{"compound": "alpha-quartz SiO2", "space_group": "P3221", "system": "As on Si's site next to P on Si's site, charge +1, spin 1/2, about C1 symmetry, nucleus: O with 1 Si at 1.65 Å and 1 As at 1.78 Å, 1.78 Å from the atom with the most spin", "method": "HSE06", "remark": "this charge is never the stable one", "smallest-magnitude principal value of the ¹⁷O hyperfine tensor [MHz]": -17.1, "¹⁷O HFC principal value A_ii (second largest in magnitude) [MHz]": -17.7, "principal component of A(¹⁷O) with the largest absolute value [MHz]": -146, "core spin-polarisation contribution to A_iso(¹⁷O) [MHz]": 35.2}
{"compound": "monoclinic HfO2", "space_group": "P21/c", "system": "W on Hf's site, charge -1, spin 3/2, about C1 symmetry, nucleus: O with 2 Hf at 2.03 to 2.11 Å and 1 W at 2.11 Å, 2.11 Å from the atom with the most spin", "method": "HSE06", "smallest-magnitude principal value of the ¹⁷O hyperfine tensor [MHz]": 0.16, "¹⁷O HFC principal value A_ii (second largest in magnitude) [MHz]": 2.05, "principal component of A(¹⁷O) with the largest absolute value [MHz]": 5.14, "core spin-polarisation contribution to A_iso(¹⁷O) [MHz]": 0.87}